DFT results

1. zinc blende gallium phosphide: the study of doping limits (r²SCAN+rVV10, against HSE06's band edges) n-type doping limit below the conduction band minimum -0.13 eV, p-type doping limit above the VBM -0.83 eV, larger of the n-type and p-type doping limits -0.13 eV
2. CaAl2Si2-type Mg₂BaAs₂: the study of doping limits (r²SCAN, against HSE06's band edges) n-type doping limit below the conduction band minimum -0.68 eV, p-type doping limit above the VBM -0.06 eV, min(n-type doping limit below CBM, p-type doping limit above VBM) -0.68 eV
3. tetragonal SnHgTl₂Te₄ in I4̄2m: the study of doping limits (r²SCAN+rVV10, against HSE06's band edges) n-type doping limit below the conduction band minimum -0.166 eV
4. orthorhombic GaYBa₂Te₅ in Cmc2₁: the study of doping limits (r²SCAN+rVV10, against HSE06's band edges) n-type doping limit below the conduction band minimum -0.458 eV, p-type doping limit above the VBM 0.05 eV
5. rhombohedral Sn₃Li₄S₈ in R3̄m: the study of doping limits (r²SCAN, against HSE06's band edges) n-type doping limit below the conduction band minimum 0.12 eV, p-type doping limit above the VBM 1.04 eV, min(n-type doping limit below CBM, p-type doping limit above VBM) 0.12 eV
6. orthorhombic Cd₂MgSe₂S in Imm2: the study of doping limits (r²SCAN+rVV10, against HSE06's band edges) n-type doping limit below the conduction band minimum -0.59 eV, p-type doping limit above the VBM -0.14 eV
7. monoclinic HgCu₂SiSe₂S₂ in C2: the study of doping limits (r²SCAN, against HSE06's band edges) n-type doping limit below the conduction band minimum 0.47 eV, p-type doping limit above the VBM 0.03 eV
8. cubic TiBa₄Sb₄ in P4̄3n: the study of doping limits (r²SCAN+rVV10, against HSE06's band edges) n-type doping limit below the conduction band minimum 0.12 eV, p-type doping limit above the VBM 0.22 eV
9. orthorhombic As₂Se₂S in Pnma: the study of doping limits (r²SCAN+rVV10, against HSE06's band edges) n-type doping limit below the conduction band minimum 0.26 eV
10. orthorhombic HfLa₂O₅ in Pnma: the study of doping limits (r²SCAN, against HSE06's band edges) n-type doping limit below the conduction band minimum 0.43 eV, p-type doping limit above the VBM 1.19 eV
11. triclinic Mo₅Cu₄O₁₇ in P1̄: the study of doping limits (r²SCAN, against HSE06's band edges) n-type doping limit below the conduction band minimum 0.69 eV
12. rhombohedral ordered Ga₀.₅Al₀.₅Sb in R3m: the study of doping limits (r²SCAN+rVV10, against HSE06's band edges) n-type doping limit below the conduction band minimum -0.27 eV, p-type doping limit above the VBM -0.70 eV
13. orthorhombic CuPS in Pnma: the study of doping limits (r²SCAN, against HSE06's band edges) n-type doping limit below the conduction band minimum -0.20 eV, p-type doping limit above the VBM -1.56 eV, min(n-type doping limit below CBM, p-type doping limit above VBM) -1.56 eV
14. orthorhombic NaGe₂N₃ in Cmc2₁: the study of doping limits (r²SCAN+rVV10, against HSE06's band edges) n-type doping limit below the conduction band minimum -0.28 eV, p-type doping limit above the VBM 0.93 eV, larger of the n-type and p-type doping limits 0.93 eV
15. orthorhombic Ba₃P₄ in Fdd2: the study of doping limits (r²SCAN+rVV10, against HSE06's band edges) n-type doping limit below the conduction band minimum -0.56 eV, p-type doping limit above the VBM -0.28 eV
16. Cu3Hg2In3Te8 in P-4: the study of doping limits (r²SCAN+rVV10, against HSE06's band edges) n-type doping limit below the conduction band minimum 0.271 eV, p-type doping limit above the VBM -0.05 eV
17. cubic magnesium telluride (MgTe) in F4̄3m: the study of doping limits (r²SCAN, against HSE06's band edges) n-type doping limit below the conduction band minimum -0.12 eV, p-type doping limit above the VBM 0.23 eV, larger of the n-type and p-type doping limits 0.23 eV
18. orthorhombic CdNdCsTe₃ in Cmcm: the study of doping limits (r²SCAN+rVV10, against HSE06's band edges) n-type doping limit below the conduction band minimum 0.24 eV, p-type doping limit above the VBM 0.01 eV, min(n-type doping limit below CBM, p-type doping limit above VBM) 0.01 eV
19. orthorhombic ZnLa₂O₄ in Pnma: the study of doping limits (r²SCAN, against HSE06's band edges) n-type doping limit below the conduction band minimum 0.87 eV, p-type doping limit above the VBM 1.16 eV, min(n-type doping limit below CBM, p-type doping limit above VBM) 0.87 eV
20. SrCa2P2 in P-3m1: the study of doping limits (r²SCAN+rVV10, against HSE06's band edges) n-type doping limit below the conduction band minimum -0.49 eV, p-type doping limit above the VBM 0.50 eV, larger of the n-type and p-type doping limits 0.50 eV
21. triclinic CdGe₂O₅ in P1̄: the study of doping limits (r²SCAN, against HSE06's band edges) n-type doping limit below the conduction band minimum -0.62 eV, p-type doping limit above the VBM 1.32 eV
22. orthorhombic AlGaO₃ in Pna2₁: the study of doping limits (r²SCAN, against HSE06's band edges) n-type doping limit below the conduction band minimum 0.47 eV, p-type doping limit above the VBM 1.68 eV
23. alpha-NaFeO2-type potassium bismuth sulfide: the study of doping limits (r²SCAN, against HSE06's band edges) n-type doping limit below the conduction band minimum 0.13 eV, p-type doping limit above the VBM 0.73 eV, larger of the n-type and p-type doping limits 0.73 eV
24. tetragonal ordered Ge₀.₅Si₀.₅S₂ in I4̄: the study of doping limits (r²SCAN+rVV10, against HSE06's band edges) n-type doping limit below the conduction band minimum 0.32 eV, p-type doping limit above the VBM 0.13 eV, larger of the n-type and p-type doping limits 0.32 eV